First-principles data

Q: What does HSE06 give for Cd_{Nb} (site 2 of 2) in monoclinic Nb6C5 (1/18 substitution)?
A: The density of states within about 0.4 eV of the Fermi level is 0.244 states/eV per atom.

Task: estimate the HSE06 result for Pt2CuAl in No. 47.
Answer: density of states within about 0.4 eV of the Fermi level 0.175 states/eV per atom

Q: What does HSEsol give for Mg14InBi in No. 187?
A: The density of states within about 0.4 eV of the Fermi level is 0.358 states/eV per atom.

Task: estimate the SOGGA result for TiNbTa4Ni2Al16 in No. 42.
Answer: density of states within about 0.4 eV of the Fermi level 0.496 states/eV per atom

Q: What does HSE06 give for MnFe2Co2 in No. 156?
A: The density of states within about 0.4 eV of the Fermi level is 0.450 states/eV per atom, the spin polarisation near the Fermi level is -46.41 % and the largest spin moment on one atom is 3.983 μB.

Q: What does TM give for Hf_{Ta} (site 1 of 3) in Ta6MoC7 in No. 12 (1/18 substitution)?
A: The density of states within about 0.4 eV of the Fermi level is 0.334 states/eV per atom.

Q: What does PBEsol give for neutral V_{Al} in AuCu2AlS4 in No. 121 (32-atom simulation cell)?
A: The density of states within about 0.4 eV of the Fermi level is 0.657 states/eV per atom.

Q: What does HISS give for Zn_{Cd} (site 2 of 3) in Cd5HgO6 in No. 12 (1/15 substitution) (remark: doubtful: the average over energy may be far from the value at the Fermi level itself, and can even change the other way)?
A: The density of states within about 0.4 eV of the Fermi level is 0.004 states/eV per atom.

Q: What does optB88-vdW give for Ba_{Nb} in Nb (12.5% Ba substitution)?
A: The density of states within about 0.4 eV of the Fermi level is 1.316 states/eV per atom.

Q: What does PBEsol give for In2Ga2Al2N3AsP2 in P1?
A: The density of states within about 0.4 eV of the Fermi level is 0.135 states/eV per atom and the energy of mixing from Ga4Al2N3AsP2 and In4Al2N3AsP2 in the R3 structure is -48.76 meV/atom.

Task: estimate the MS-PBEl result for Hf3RhCoCuAl3 in P-6.
Answer: density of states within about 0.4 eV of the Fermi level 0.412 states/eV per atom

Q: What does r2SCAN give for Ag_{Au} (6-fold site) in Au3Sb2 in No. 14 (1/18 substitution)?
A: The density of states within about 0.4 eV of the Fermi level is 0.367 states/eV per atom.